DFT results

compound & space group & theory & magnetization M [Bohr magnetons per atom] \\
\hline
Ca2CoNbO6 & P21/m & r²SCAN+U & 0.00 \\